* triclinic AlCdGaSe3Te (P1, triclinic): DFT (PBEsol) heat of formation -0.6 eV per atom
* orthorhombic Ag3Si (Cmmm, orthorhombic): r2SCAN+SOC heat of formation 0.2 eV per atom
* Co3IrSb4Te4 (R3): HSE06 hybrid DFT heat of formation -0.3 eV per atom
* orthorhombic AgAl5MoNb (Pmm2, orthorhombic): TPSS (remark: doubtful: it includes the strain energy of another functional's geometry) heat of formation -0.3 eV per atom
* orthorhombic AlInN4Sc2 (Cmmm, orthorhombic): r2SCAN meta-GGA heat of formation -1.3 eV per atom
* tetragonal IrLaP2Pt (I-4m2, tetragonal): vdW-DF-cx heat of formation -0.9 eV per atom
* orthorhombic Ag2Cs2S4Zr (C222, orthorhombic): r2SCAN meta-GGA heat of formation -1.3 eV per atom
* tetragonal Ag4F5Li (I4/m, tetragonal): DFT (PBEsol) heat of formation -1.3 eV per atom
* YMoN3 (Cmcm): r2SCAN meta-GGA heat of formation -1.1 eV per atom
* rhombohedral Pb3Se3SnTe (R3m, rhombohedral): HSE06 hybrid DFT heat of formation -0.5 eV per atom
* orthorhombic Al3InMn2 (Fmmm, orthorhombic): PET-OMat-S (machine-learned potential) heat of formation -0.1 eV per atom
* hexagonal GeSi2Ti6 (P-62m, hexagonal): TM heat of formation -0.8 eV per atom
* InGaAlAs3 (Cm): PET-OMAD-S+D3(BJ) (machine-learned potential) heat of formation -0.2 eV per atom
* cubic IrSiTa (F-43m, cubic): DFT (PBEsol) heat of formation -0.7 eV per atom
* CaZrSn2O7 (C2): r2SCAN meta-GGA heat of formation -2.5 eV per atom
* trigonal InLiS2 (P3m1, trigonal): HSE06 hybrid DFT heat of formation -1.0 eV per atom
* tetragonal CdPbSb4Sn2 (I-4, tetragonal): rSCAN (remark: doubtful: it includes the strain energy of another functional's geometry) heat of formation 0.0 eV per atom
* tetragonal CaGe2Ni2 (I4/mmm, tetragonal): DFT (PBEsol) heat of formation -0.6 eV per atom
* Ge3Se (Cmcm): optPBE-vdW heat of formation 0.2 eV per atom
* rhombohedral Br6GaLuRb2 (R-3, rhombohedral): DFT-LDA heat of formation -1.8 eV per atom
* orthorhombic Cl3Li2Tl (Immm, orthorhombic): PET-MAD-S 1.6 (machine-learned potential) heat of formation -1.8 eV per atom
* GaAl2B2Sb5 (Imm2): BEEF-vdW (remark: doubtful: it includes the strain energy of another functional's geometry) heat of formation 0.2 eV per atom
* rhombohedral Cl6In2RbY (R3, rhombohedral): SevenNet-0 (machine-learned potential) heat of formation -1.7 eV per atom
* tetragonal Al3N2P (I-4m2, tetragonal): N12 heat of formation -0.8 eV per atom
* trigonal Pt2S3Se3Zr (P3m1, trigonal): vdW-DF heat of formation -0.8 eV per atom
* SrZn2PtGe (I4mm): r2SCAN+SOC heat of formation -0.6 eV per atom
* rhombohedral LaO3Sc (R-3, rhombohedral): DFT (PBEsol) heat of formation -3.5 eV per atom
* rhombohedral Pb7S2SeTe4 (R3m, rhombohedral): r2SCAN meta-GGA heat of formation -0.6 eV per atom
* Nb2B (R3m): MACE-MPA-0 (machine-learned potential) heat of formation -0.3 eV per atom
* monoclinic AgBaBiSe3 (P21/m, monoclinic): SCAN+rVV10 (remark: doubtful: it includes the strain energy of another functional's geometry) heat of formation -0.9 eV per atom
* tetragonal Al4CaZn3 (P4/mmm, tetragonal): HSE06 hybrid DFT heat of formation -0.1 eV per atom
* hexagonal MoNbPt6 (P-6m2, hexagonal): HSE06 hybrid DFT heat of formation -0.5 eV per atom